Relaxed structures from a DFT study of these cases:
- cleavage on the (111) plane of Cu3Pd (Pm-3m); L12 structure
- the (111) surface of Cu3Pd (Pm-3m); L12 structure, cut between atomic planes 2.12 Å apart, with Cu and Pd outermost on both sides

They can include metastable forms, forms that only their symmetry keeps from distorting, and reference structures, such as a clean host or a free molecule. Many lattices were held, and may come from another functional. Learned potentials proposed many of the starting structures, and made any amorphous part.

A slab (24 Cu and 8 Pd atoms), relaxed in r2SCAN with the first 8 atoms held:
32
Lattice="5.192 0 0 2.596 4.4964 0 0 0 27.3" pbc="T T F"
Cu 1.298 0.749 12.609
Cu 3.894 0.749 12.609
Cu 2.596 2.998 12.609
Pd 5.192 2.998 12.609
Pd 0 0 14.728
Cu 2.596 0 14.728
Cu 1.298 2.248 14.728
Cu 3.894 2.248 14.728
Pd 5.189 3 6.23
Cu 1.322 0.767 6.291
Cu 3.867 0.765 6.29
Cu 2.594 2.973 6.29
Pd 5.192 0.004 8.37
Cu 3.9 2.255 8.361
Cu 6.482 2.257 8.362
Cu 5.191 4.485 8.361
Pd 2.596 1.495 10.472
Cu 5.191 1.498 10.485
Cu 3.895 3.744 10.484
Cu 6.489 3.744 10.485
Pd 2.594 1.502 16.865
Cu 5.191 1.499 16.853
Cu 3.895 3.747 16.854
Cu 6.489 3.75 16.854
Cu 1.29 0.745 18.976
Cu 3.904 0.748 18.977
Cu 2.599 3.013 18.979
Pd 5.196 2.999 18.967
Cu 2.598 0.029 21.046
Cu 1.326 2.236 21.046
Cu 3.872 2.239 21.046
Pd 5.193 0.005 21.109
